Computed values

compound & system & theory & remark & result \\
\hline
the aqueous equilibrium [TiO(OH)4]²⁻ + C7H6O3 ⇌ [Ti(C7H4O3)(OH)4]²⁻ + H2O & ligand, in any protonation state: salicylate & LC-ωPBE-D3(BJ)/SMD//B3LYP-D4 with no outer waters & not checked against measurements, and ωB97M-V/SMD's mean absolute error on binding constants is 9.3 log units & logarithmic equilibrium constant log K at 25 °C 12.0 \\
uptake of one C2H5NO2 molecule by [Mo(OH)4(H2O)2](aq) to produce [Mo(C2H4NO2)(OH)3(H2O)](aq) with loss of 2 H2O & ligand, in any protonation state: glycinate & PBE0-D3(BJ)/SMD//B3LYP-D4 with 12 explicit outer waters & not checked against measurements, and ωB97M-V/SMD's mean absolute error on binding constants is 2.5 log units & logarithmic equilibrium constant log K at 25 °C 5.1 \\
aqueous-phase conversion of [WO2(C2HO4)(C2O4)(OH)]²⁻ to [WO(C2O4)3]²⁻ with uptake of one C2H2O4 and release of 2 H2O & ligand, in any protonation state: oxalate & PBE0-D3(BJ)/SMD//B3LYP-D4 with no outer waters & not checked against measurements, and ωB97M-V/SMD's mean absolute error on binding constants is 9.3 log units & logarithmic equilibrium constant log K at 25 °C 0.9 \\
aqueous-phase reaction [TiO(H2O)5]²⁺ + C10H16N2O8 → [Ti(C10H14N2O8)(H2O)2]²⁺ + 4 H2O & ligand, in any protonation state: ethylenediaminetetraacetate & LC-ωPBE-D3(BJ)/SMD//B3LYP-D4 with no outer waters & not checked against measurements, and ωB97M-V/SMD's mean absolute error on binding constants is 9.3 log units & logarithmic equilibrium constant log K at 25 °C 8.0 \\
aqueous-phase conversion of [TiO(C2H4NO2)(OH)3(H2O)]²⁻ to [TiO(C2H4NO2)2(OH)2]²⁻ with uptake of one C2H5NO2 and release of 2 H2O & ligand, in any protonation state: glycinate & DLPNO-CCSD(T)/CBS//B3LYP-D4 plus ωB97M-V/SMD solvation with no outer waters & not checked against measurements, and ωB97M-V/SMD's mean absolute error on binding constants is 9.3 log units & logarithmic equilibrium constant log K at 25 °C 9.6 \\
the aqueous equilibrium [Ta(C5H7O2)(OH)4] + C5H8O2 ⇌ [TaO(C5H7O2)2(OH)] + 2 H2O & ligand, in any protonation state: acetylacetonate & PBE0-D3(BJ)/SMD//B3LYP-D4 with 12 explicit outer waters & not checked against measurements, and ωB97M-V/SMD's mean absolute error on binding constants is 2.5 log units & logarithmic equilibrium constant log K at 25 °C 3.7 \\
the aqueous equilibrium [SiO2(OH)2]²⁻ + C9H7NO ⇌ [SiO2(C9H6NO)(OH)]²⁻ + H2O & ligand, in any protonation state: 8-hydroxyquinolinate & r²SCAN-D4/SMD//B3LYP-D4 with 12 explicit outer waters & not checked against measurements, and ωB97M-V/SMD's mean absolute error on binding constants is 2.5 log units & logarithmic equilibrium constant log K at 25 °C 1.1 \\
formation of [As(H2PO4)2(OH)4]⁻ from [As(HPO4)(OH)4]⁻ and H3PO4 in water & ligand, in any protonation state: phosphate & PBE0-D3(BJ)/SMD//B3LYP-D4 with 12 explicit outer waters & not checked against measurements, and ωB97M-V/SMD's mean absolute error on binding constants is 2.5 log units & logarithmic equilibrium constant log K at 25 °C -5.5 \\
aqueous-phase reaction [TiO(H2O)5]²⁺ + C6H6O3 → [Ti(C6H5O3)(OH)(H2O)3]²⁺ + 2 H2O & ligand, in any protonation state: maltolate & r²SCAN-D4/SMD//B3LYP-D4 with no outer waters & not checked against measurements, and ωB97M-V/SMD's mean absolute error on binding constants is 9.3 log units & logarithmic equilibrium constant log K at 25 °C 6.4 \\
the aqueous equilibrium [As(C2H3O2)(OH)2] + C2H4O2 ⇌ [As(C2H3O2)2(OH)] + H2O & ligand, in any protonation state: acetate & PBE0-D3(BJ)/SMD//B3LYP-D4 with no outer waters & not checked against measurements, and ωB97M-V/SMD's mean absolute error on binding constants is 9.3 log units & logarithmic equilibrium constant log K at 25 °C -3.8 \\
aqueous-phase reaction [Hf(OH)2(H2O)6]²⁺ + C4H6O5 → [Hf(C4H4O5)(H2O)5]²⁺ + 3 H2O & ligand, in any protonation state: L-malate & LC-ωPBE-D3(BJ)/SMD//B3LYP-D4 with no outer waters & not checked against measurements, and ωB97M-V/SMD's mean absolute error on binding constants is 9.3 log units & logarithmic equilibrium constant log K at 25 °C 9.6 \\
reaction of [TiO(OH)4]²⁻ with C6H5NO2 in water to give [TiO(C6H4NO2)(OH)3]²⁻ and H2O & ligand, in any protonation state: picolinate & r²SCAN-D4/SMD//B3LYP-D4 with no outer waters & not checked against measurements, and ωB97M-V/SMD's mean absolute error on binding constants is 9.3 log units & logarithmic equilibrium constant log K at 25 °C 8.1 \\
uptake of one C5H9NO2 molecule by [Zr(OH)4(H2O)2](aq) to produce [Zr(C5H8NO2)(OH)3(H2O)](aq) with loss of 2 H2O & ligand, in any protonation state: L-prolinate & ωB97M-V/SMD//B3LYP-D4 with 12 explicit outer waters & not checked against measurements, and ωB97M-V/SMD's mean absolute error on binding constants is 2.5 log units & logarithmic equilibrium constant log K at 25 °C 1.0; ΔrG° at 25 °C -5.7 kJ mol⁻¹ \\